DFT results

Crystal  Symmetry  System  Theory  Remark  Result
amorphous gallium zinc oxide with an atomic Ga:Zn ratio of 1:5  -  11 O atoms (those within 4 Å of the defect) at an O vacancy (charge +2; the missing O was bonded to 2 Ga and 1 Zn; nearest metals Ga at 1.9 Å, Zn at 2.2 Å, Zn at 3.3 Å, Zn at 3.5 Å and Zn at 3.5 Å)  r2SCAN  not checked against measurements; a learned potential made the glass; includes a lasting rearrangement of the glass; without the cell's charged background, about 0.2 eV higher per unit of positive charge  mean initial-state O 1s binding-energy shift (relative to the same atoms without the defect) 0.13 eV
MgZnO₂ (Pmc21) with 6.25% of the Zn sites occupied by Ta (1.3×10²¹ cm⁻³)  -  ordered alloy, periodic neutral dopants, undoped r2SCAN lattice parameters, site sym. m, w/o SOC  TASK on r2SCAN geometries  not checked against measurements; another form is close in energy, and other methods may prefer it; dopant states pin the Fermi level, so the carrier count is an estimate  mean energy of the lowest Ta d level in the conduction band (above the valence band edge) 4.89 eV; bottom of the lowest Ta d level in the conduction band (above the valence band edge) 4.79 eV; top of the lowest Ta d level in the conduction band (above the valence band edge) 4.92 eV; filling of the lowest Ta d level in the conduction band 4 %; share on Ta of the lowest Ta d level in the conduction band 75 %
Cr/Re(0001) (single adatom)  -  -  transition-state theory on r2SCAN+rVV10  this method missed its lab check on barriers; functionals disagree on its spin  rate per path of hopping in the easiest direction (25 °C) 4.7e+10 s⁻¹
monoclinic HfO₂  P2₁/c  lithium–indium defect pair (Liᵢ–In_Hf), charge +1, spin 1/2, about C1 symmetry, nucleus: In with 7 O at 2.11 to 2.46 Å and 1 Li at 2.36 Å, part of the defect, 4.44 Å from the atom with the most spin  HSE06  the isotropic part lacks core polarization  principal ¹¹⁵In hyperfine value (smallest in size) -124 MHz; principal ¹¹⁵In hyperfine value (middle in size) -142 MHz; principal ¹¹⁵In hyperfine value (largest in size) -144 MHz
fluorinated anatase TiO₂(101) surface with terminal and bridging F densities of 5.2 and 5.2 nm⁻²  -  etch step *TiF2 + HCl(g) → *TiF2-Cl + H (on 1 O) (HCl splitting its H-Cl bond), supercell cross-section 1.16 nm²  r2SCAN+rVV10  -  length of the new Ti-Cl bond in the product 2.28 Å
decomposition of MoOCl₄* to MoCl₄* + O* over silicon-terminated Mo₃Si(110) with preadsorbed hydrogen (14.8 atoms/nm²)  -  cell cross-section 1.35 nm^2  optB88-vdW//rev-vdW-DF2  the same calculation in rev-vdW-DF2 missed its lab check on clean surfaces' barriers; the saddle has no imaginary mode on a rigid slab; the layer rearranges into a higher form than its reference, and a lower one may exist; any barrier to entering the layer is left out; the saddle is mainly another motion than the bond's breaking  energy of the transition state relative to the gas-phase reactant -2.21 eV
clean p(2×2)-reconstructed Si₀.₅Ge₀.₅(100) surface with asymmetric dimers  -  C atom (in C2H5Zn; bonded to 3 H and C) of reacted ZnEt2 (split into C2H5Zn (on Ge) and C2H5 (on Si)), surface coverage 0.82 nm⁻²  r2SCAN ΔSCF on r2SCAN+rVV10 geometries  its lab check passed, but had no case like this; one random arrangement of the alloy; other products may be lower  core-level C 1s binding energy (from the vacuum level of the adsorbate-free surface, calibrated to one measured line) 289.44 eV
C  Fd3̄m  titanium replacing carbon at the Shockley partial of 90° character, Burgers vector 1/6⟨112⟩, line along ⟨110⟩, glide plane (111), core structure: glide set, with the double-period reconstruction, one defect per 10.1 Å of line  r2SCAN  this method missed its lab check in Si  binding energy to the dislocation (positive if they attract, Fermi level 0.01 eV above the valence band) 4.06 eV; binding energy to the dislocation (positive if they attract, Fermi level 3.88 eV above the valence band) 6.19 eV